Computed values

formula & symmetry & system & functional & result \\
\hline
LaNiO2 & R-3m & - & PBEsol+SOC & maximum local spin moment 0.821 μB; maximum absolute local orbital moment 0.183 μB \\
NdPd2Sn2 & I4/mmm & -1% uniaxial strain along [100] & HSEsol & maximum local spin moment 3.094 μB \\